First-principles data

melt-quenched amorphous Si0.83Mg0.1Sr0.07O1.83 was studied in r2SCAN with HSE06's shift (remark: a learned potential made the glass), where its theoretical Tauc gap equals 6.837 eV and its refractive index at 633 nm equals 1.507. Within r2SCAN with HSE06's shift, melt-quenched amorphous AlSiBOxNy (Al:Si:B = 60:21:19, O:N = 88:12) (remark: a learned potential made the glass) is found to have a theoretical Tauc gap of 5.794 eV and a refractive index at 633 nm of 1.650. Within r2SCAN with HSE06's shift, amorphous Si92P8 oxide (remark: a learned potential made the glass) is found to have a theoretical Tauc gap of 7.417 eV and a refractive index at 633 nm of 1.461. Within r2SCAN with HSE06's shift, melt-quenched amorphous Sb47Se33Te20 (remark: a learned potential made the glass; this method failed a lab check: Tauc gap, between like materials) is found to have a theoretical Tauc gap of 0.780 eV. melt-quenched amorphous As19Ge31Se50 was studied in r2SCAN with HSE06's shift (remark: a learned potential made the glass; this method failed a lab check: Tauc gap, between like materials), where its theoretical Tauc gap equals 1.109 eV. amorphous Ge10P5Se78Te7 was studied in r2SCAN with HSE06's shift (remark: a learned potential made the glass; this method failed a lab check: Tauc gap, between like materials), where its theoretical Tauc gap equals 1.437 eV. amorphous Ge31Sb23Te24Se22 was studied in r2SCAN with HSE06's shift (remark: a learned potential made the glass; this method failed a lab check: Tauc gap, between like materials), where its theoretical Tauc gap equals 0.556 eV. Within r2SCAN with HSE06's shift, melt-quenched amorphous Hf0.67Zr0.2Si0.13O2 (remark: a learned potential made the glass) is found to have a theoretical Tauc gap of 5.405 eV and a refractive index at 633 nm of 2.043. amorphous Hf87Si13 oxide was studied in r2SCAN with HSE06's shift (remark: a learned potential made the glass), where its theoretical Tauc gap equals 5.591 eV and its refractive index at 633 nm equals 2.036. Within r2SCAN with HSE06's shift, melt-quenched amorphous As18P9Se52Te21 (remark: a learned potential made the glass; this method failed a lab check: Tauc gap, between like materials) is found to have a theoretical Tauc gap of 1.245 eV. Within r2SCAN with HSE06's shift, melt-quenched amorphous Al0.67Hf0.17Mg0.16O1.505 (remark: a learned potential made the glass) is found to have a theoretical Tauc gap of 5.815 eV and a refractive index at 633 nm of 1.778. melt-quenched amorphous Ti0.84Te0.16O2 was studied in r2SCAN with HSE06's shift (remark: a learned potential made the glass), where its theoretical Tauc gap equals 3.785 eV and its refractive index at 633 nm equals 2.367. Within r2SCAN with HSE06's shift, amorphous Hf49Al24Si15Sc12 oxynitride with 28% N (remark: a learned potential made the glass) is found to have a theoretical Tauc gap of 4.094 eV and a refractive index at 633 nm of 2.115. Within r2SCAN with HSE06's shift, melt-quenched amorphous Al0.7Ta0.24Ti0.06O1.77 (remark: a learned potential made the glass) is found to have a theoretical Tauc gap of 4.710 eV and a refractive index at 633 nm of 1.851. amorphous Hf76Ti24 oxide was studied in r2SCAN with HSE06's shift (remark: a learned potential made the glass), where its theoretical Tauc gap equals 4.332 eV and its refractive index at 633 nm equals 2.163. Within r2SCAN with HSE06's shift, melt-quenched amorphous Al0.71Mg0.29O1.355 (remark: a learned potential made the glass) is found to have a theoretical Tauc gap of 5.047 eV and a refractive index at 633 nm of 1.665.